Computed values

trigonal TlNpNbO6 (space group P-31c, trigonal)
functional: r²SCAN
ΔH_f: -2.57 eV atom⁻¹

CaYAuS3 (space group Cmcm)
functional: r²SCAN
ΔH_f: -1.71 eV atom⁻¹

Rb4Cd3F10 (space group I4/mmm)
functional: r²SCAN
ΔH_f: -2.73 eV atom⁻¹

tetragonal Zr3Te (space group P4_2/n, tetragonal)
functional: r²SCAN
ΔH_f: -0.56 eV atom⁻¹

tetragonal CePdAl3
functional: r²SCAN
ΔH_f: -0.71 eV atom⁻¹

trigonal AgZn4Al7 (space group P-3m1, trigonal)
functional: r²SCAN
ΔH_f: 0.02 eV atom⁻¹

tetragonal MnPd2Pt5 (space group I4/mmm, tetragonal)
functional: r²SCAN
ΔH_f: -0.29 eV atom⁻¹

hexagonal YNiAs (space group P-6m2, hexagonal)
functional: r²SCAN
ΔH_f: -1.17 eV atom⁻¹